Within DFT-r2SCAN, cubic perovskite barium germanate (space group Pm-3m) is found to have a volume of 12.1 Å³ per atom.

Within SevenNet-l3i5 (machine-learned potential), MgZnO2 (space group R-3m) is found to have a volume of 9.9 Å³ per atom.